Q: What does RPBE on r2SCAN geometries give for vacancy-mediated potassium diffusion in TiSi2 (Fddd) (substitutional on the Si site, paired with V_Si, lattice parameters a < b < c) (remark: not checked against measurements; activation energies built on it missed their lab check)?
A: The Em along [1-10] is 1.89 eV, the upper-bound activation energy for migration in three dimensions is 1.97 eV and the highest transition-state energy among the impurity hops, referenced to the ground-state impurity–vacancy complex is 1.62 eV.

Q: What does PBEsol on r2SCAN geometries give for K migration by the vacancy mechanism in Ti2AlC (P63/mmc) (on Al's site, paired with a vacancy of Al) (remark: not checked against measurements; a structure wasn't relaxed in its final electronic state; activation energies built on it missed their lab check)?
A: The activation energy for migration within the (001) plane is 0.81 eV and the highest transition-state energy among the impurity hops, referenced to the ground-state impurity–vacancy complex is 0.22 eV.

Task: estimate the RPBE on r2SCAN geometries result for niobium diffusing interstitially in ZrC (Fm-3m) (remark: not checked against measurements).
Answer: 3D migration barrier 1.35 eV and transition-state solution energy of Nb, highest saddle, vs. elemental bulk Nb 9.56 eV